DFT results

[revPBE] monoclinic Cd₃HgSTeSe₂ (Cm) (remark: doubtful: it includes the strain energy of another functional's geometry): excess enthalpy over a mechanical mixture of R3m Cd₃HgSTe₃ and R3m Cd₃HgSSe₃ = 7.644 meV per atom